Computed values

* KV5S8 (Cm), at 300 K: r2SCAN lattice contribution to the thermal conductivity 3.8 W/(m·K), monoisotopic lattice thermal conductivity 3.9 W/(m·K), κ_lat (grain size 100 nm) 2.8 W/(m·K), lattice thermal diffusivity 1.9 mm²/s, volumetric specific heat at constant volume 2.02 MJ/(m³ K), mode-heat-capacity-weighted average anharmonic linewidth as a percentage of frequency 1.5
* Sn2TeSe3 (Pm), 600 K: r2SCAN+rVV10 lattice contribution to the thermal conductivity 2.1 W/(m·K), monoisotopic lattice thermal conductivity 2.1 W/(m·K), κ_lat (grain size 100 nm) 1.7 W/(m·K), lattice thermal diffusivity 1.4 mm²/s, volumetric specific heat at constant volume 1.47 MJ/(m³ K), mode-heat-capacity-weighted average anharmonic linewidth as a percentage of frequency 4.4